Within r2SCAN+U, La2ZnMnO6 (space group C2/m, monoclinic) is found to have an elastic constant (C46) of -26.7 GPa.